According to r2SCAN on r2SCAN+rVV10 geometries, a Si atom (in SiH3; bonded to 3 H, and to Ge of the surface; one of 2 alike) of reacted Si2H6 (split into 2 × SiH3 (on Ge)) on pristine p(2×2)-reconstructed Ge(100) with buckled dimers (areal coverage of 0.78 per square nanometer) (remark: other products may be lower) has a ground-state q_Bader(Si) of 2.06 e, a QTAIM charge of Si in the presence of the core hole, including the hole's charge of 1.09 e, a screening electrons gained by the adsorbate with the core hole (Bader count, which overstates charge transfer) of 0.70 and a highest minus lowest initial-state Si 2p3/2 core-level shift (CLS) among like atoms of 0.19 eV.
At the RPBE on r2SCAN geometries level, an added Ga atom in a-Ta4N5 (relaxation started from the biggest holes in the network, averaged over sites) (remark: not checked against measurements; a learned potential made the glass; the glass settled further at some sites) shows an insertion energy relative to bulk Ga of 1.36 eV.
According to transition-state theory on optB88-vdW//r2SCAN+rVV10, the reaction [C6H6N]* + Ru(tmm)(CO)3 → [C6H6N]Ru(tmm)(CO)2* + CO (Ru(tmm)(CO)3 = tricarbonyl(trimethylenemethane)ruthenium) at a full inhibitor layer of aniline (bound by aniline + OH* → C6H6N* + H2O; 4.2 per nm²) on amorphous HfO2 with 6.7 OH per nm² (1.19 nm² cell, gas at 10 Pa) (remark: not checked against measurements; from a constrained structure, not a true saddle; one patch of a glass that a learned potential made; with estimated vibrations) has a log10 k_fwd (k_fwd in s⁻¹, adsorbed reactant) at 250 °C of -26.9.
According to r2SCAN+rVV10, ZrO2 in the monoclinic P21/c phase with cation-site fractions of 12.5% Gd and 6.25% Ge and a compensating O-site vacancy fraction of 3.12% (stress-free, Zr26Gd4Ge2O62 SQS supercell, one configuration) has an ECN of O of 3.2 and a d_mean(O), bond length of 2.119 Å.
According to LC-ωPBE-D3(BJ)/SMD//B3LYP-D4, the aqueous cleavage of the Si-O bond of SiF3-OSO2OH (a cluster model of SiO2 in sulfuric acid) by H3PO4 (3 additional explicit water molecules, 1 M etchant, associative mechanism) (remark: this method missed its lab check; the change with temperature is unreliable) has a decadic logarithm of the Eyring–Polanyi rate per bond in s⁻¹ at 80 °C with etchant at 1 mol dm⁻³ of 7.6 and a decadic logarithm of the Eyring–Polanyi rate per bond in s⁻¹ at 160 °C with etchant at 1 mol dm⁻³ of 8.8.
According to PBEsol ΔSCF on r2SCAN+rVV10 geometries, a Cl atom (bonded to Ti of the surface; one of 2 alike) of reacted Cl2 (split into 2 × Cl (on Ti)) on bare (100) face of TiN (areal coverage of 0.86 per square nanometer) (remark: its lab check passed, but had no case like this; other products may be lower) has a Cl 2p3/2 core-level binding energy relative to E_F (calibrated against one experimental peak) of 197.96 eV.
According to ωB97M-V//ωB97X-D3(BJ), I atom loss from the rearranged gas-phase PtI3⁺ ion to give PtI2⁺ (remark: not checked against measurements; includes a large, rough spin-orbit shift; a ground state's spin is unsure) has a ΔE_diss(0 K) of 1.77 eV.
At the HSE06 hybrid DFT level, a P–vacancy defect pair (P_Si–V_C) in beta-SiC (global-minimum configuration found for each charge state) (remark: not checked against measurements) shows an algebraically smallest eigenvalue of P_ij, the elastic dipole tensor, in the +2 charge state with E_F at the valence-band edge (positive if the crystal expands) of -7.3 eV, an elastic dipole P_mid (intermediate eigenvalue, positive for outward expansion of the crystal), charge +2, E_F = VBM of -7.3 eV and a maximum eigenvalue of the elastic dipole tensor P_ij for q = +2 and E_F = E_VBM (positive = expansive) of 7.4 eV.
At the transition-state theory on optB88-vdW//r2SCAN+rVV10 level, the reaction Ru(CO)3(dmbd·H)* + H2 → RuH(CO)3* + dmbd·H2 on methylated amorphous SiO2 (a model of SiOCH), with 2.8 Si-CH3 and 1.4 OH per nm², carrying the product of O-H* + Ru(dmbd)(CO)3 → O-Ru(CO)3(dmbd·H)* (10 Pa gas pressure, 1.45 nm² cell) (remark: not checked against measurements; a higher saddle may lie on the way; one patch of a glass that a learned potential made; the slab may have a lower form) shows an Arrhenius E_a of the reaction from the adsorbed state at 250 °C of 1.06 eV, a log10 k_fwd (k_fwd in s⁻¹, adsorbed reactant) at 250 °C of 1.3, a log10 of the reverse rate constant in s⁻¹ at 250 °C of 4.5 and a log10 of the reactive sticking coefficient at 250 °C of -11.2.
At the ωB97X-D3(BJ) level, gaseous HfCl4(NCMe) (name: (acetonitrile)tetrachlorohafnium) shows a maximum Cl–Hf–N valence angle of 180 °.
According to ωB97X-D3(BJ), gaseous InH3(NH3)⁺ (doublet, in loosely held pieces, cation of: amminetrihydridoindium) has a ZPE of 1.628 eV, a lowest harmonic frequency of 38 cm⁻¹ and a maximum harmonic vibrational wavenumber of 3543 cm⁻¹.
At the HSE06 on r2SCAN+rVV10 geometries level, a vacuum-separated ZrO2 (101) slab containing 8 cation planes and constructed from the non-centrosymmetric orthorhombic structure (space group Pca2_1) (P along c, 2 F⁻ adsorbed on the P+ surface and 2 F substituting for O on the P− surface per 37 Å²) (remark: not checked against measurements; includes the effect of the field from its faces' net charge) shows an area-normalized excess energy ΔE/2A (average of both faces, relative to the crystal and free HF and H2O at 0 K) of 0.566 J/m², a formation energy relative to bulk monoclinic P21/c and gas-phase HF and H2O at 0 K of 226.3 meV per cation and an energy of reaction of HF with the clean slab to give surface charges and H2O, per charge pair (negative if downhill) of -2.806 eV.